Calculated properties

We ran HSE06 on Sn substituting for Sb in a sheet of Bi<sub>2</sub>Sb<sub>2</sub>SeTe<sub>5</sub> (1/4 substitution) (remark: doubtful) and found that its E<sub>vac</sub> − E<sub>F</sub> is 5.08 eV.

When K<sub>3</sub>TaNbSbO<sub>9</sub> (space group Amm2) is calculated with PBE (remark: doubtful), the hole effective mass m<sub>h</sub>* harmonically averaged over directions is 1.369 m₀.

When nickel is calculated with PET-OMat-S (machine-learned potential), the compression modulus is 207 GPa. In the lab, it shows a bulk modulus of 186 GPa (300 K).

When the (001) surface of GeSiO4 (space group P21) (7.0 Å film) is calculated with PBE+D3 (remark: doubtful: it includes the strain energy of another functional's geometry), the surface energy σ is 1.52 J m-2.